Simulation summary

Within DFT-PBE, Zn2HgCd2S5 (Cm) is found to have a shortest distance from Zn to its first shell of neighbours of 2.353 Å and a longest distance from Zn to its first shell of neighbours of 2.400 Å.

Within DFT-PBEsol, Al5Zn2Cu3 (Cm) is found to have a shortest distance from Zn to its first shell of neighbours of 2.480 Å and a longest distance from Zn to its first shell of neighbours of 2.776 Å.

Within DFT-PBE, PdNi2ZnSb4 (P2/m) is found to have a shortest distance from Zn to its first shell of neighbours of 2.659 Å and a longest distance from Zn to its first shell of neighbours of 2.877 Å.